Simulation summary

formula	space group	system	theory	remark	vertical luminescence energy for conduction-band electron capture, initial defect charge +4 [eV]
monoclinic HfO2	P2_1/c	interstitial Rh, μ_tot(q = +4) = 1 μB, μ_tot(q = +3) = 0 μB	DFT-r2SCAN	an unsure charge correction; one charge would lose its carrier to a band; such energies were too low in their lab check	4.10